Calculated properties

With G0W0 with spin-orbit coupling, we obtain for AsO4PbRb in Pnma a theoretical band gap of 5.65 eV.
With r²SCAN+U, we obtain for CuFe2O12V3 in P-1 a theoretical band gap of 0.87 eV.
With HSE06+D3, we obtain for (CH3NH3)2ZnCl4 in Cmce a theoretical band gap of 5.14 eV.
Calculations on BiInS2 in P21/m with HSE (remark: without spin-orbit coupling) yield a theoretical band gap of 0.23 eV.